formula, space group, case, functional, remark, resonant phonon-scattering frequency [THz]
3C-SiC, "F4̄3m, cubic", "substitutional Ba on the Si site, charge state +2, 4 unpaired electrons", PBEsol (partly with r²SCAN force constants) + T-matrix, not checked against measurements; the defect's scattering is probably a little low; a weak resonance can come from the cell's size; leaves out scattering by the defect's spin or reorientation, 2.9